## a bilayer of WSSe (S-W-Se from the bottom) on WSSe (Se-W-S from the bottom) in AbA AbA stacking, under a vertical pressure of 1 GPa, sites lettered from the bottom, anions in capitals
HSE06-D3(BJ) on r2SCAN+rVV10 geometries results
remark: not checked against measurements; sensitive to the layer spacing, which this method didn't relax
enthalpy relative to AbA BcB stacking: 166.87 meV per unit cell